Simulation summary

1. K₂PdTe₂ in Immm, no. 71: PBE magnetic moment 0.00 μ_B/atom
2. Sr3Os2Tc2O12 in R32: r2SCAN magnetic moment 0.00 μ_B/atom